{"compound": "TlHI₂", "space_group": "C2/c", "method": "DFT (LDA)", "electron effective mass [m0]": 0.39}